{"formula": "La2Se4Zn", "sg": "P21/m", "measured": "La2Se4Zn (phase not stated): band gap = 1.86 eV", "xc": "r2SCAN + SOC", "r2SCAN+SOC band gap [eV]": 0.60}